Computed values

PBEsol run on wurtzite GaN in P63mc, #186, Pd at the Ga position, charge state 0, 3 unpaired spins finished: nearest-neighbor Pd–N distance (4 N atoms) = 2.08 Å, force constant k of the Pd–N stretch (4 nearest N atoms) = 6.4 eV/Å²